MgPb2SSe2 [P3m1], (11-20) surface, 8.2 Å film / PBEsol / electron affinity 3.48 eV
CdSiSbAs [I212121, no. 24] / HSE12 (remark: doubtful: it includes the strain energy of another functional's geometry) / energy of mixing from CdSiAs2 and CdSiSb2 in the I-42d structure 27.76 meV/atom
Ca4MgAg [P4/mmm], Li substituting for Ag, 1 in 4 / HSE06 / substitution energy 0.55 eV
Ga4Se3S [Cm, no. 8], nanosheet, 2L / HSE06@PBE (remark: doubtful) / electron affinity 3.62 eV